indium vacancy near the Al2O3/In0.5Ga0.5As(110) interface, 7.0 Å into the In0.5Ga0.5As from interface 2, the lower (110) face of In0.5Ga0.5As against Al2O3, at a site bonded to 4 As
functional: HSE06
remark: one site in one model; a metastable level; this method missed its lab check
0/-1 trap level above the In0.5Ga0.5As valence band edge: 0.27 eV
thermodynamic transition level (0/-1), energy below the conduction band edge of In0.5Ga0.5As: 0.25 eV
trap energy ET − EV for the 0/-1 transition, with respect to the a-Al2O3 valence band: 3.62 eV
(0/-1) charge transition level below the CBM of amorphous Al2O3: 1.82 eV
-1/-2 trap level above the In0.5Ga0.5As valence band edge: 0.42 eV
thermodynamic transition level (-1/-2), energy below the conduction band edge of In0.5Ga0.5As: 0.10 eV

As substituting for Ga near the pseudomorphic In0.5Ga0.5As/InP(001) interface, 5.2 Å into the In0.5Ga0.5As from interface 1, at a site bonded to 4 As
functional: HSE06
remark: one site in one model; this method missed its lab check
+2/+1 trap level above the In0.5Ga0.5As valence band edge: 0.19 eV
thermodynamic transition level (+2/+1), energy below the conduction band edge of In0.5Ga0.5As: 0.32 eV
+2/+1 trap level above the InP valence band edge: 0.66 eV
thermodynamic transition level (+2/+1), energy below the conduction band edge of InP: 0.67 eV
+1/0 trap level above the In0.5Ga0.5As valence band edge: 0.48 eV
thermodynamic transition level (+1/0), energy below the conduction band edge of In0.5Ga0.5As: 0.04 eV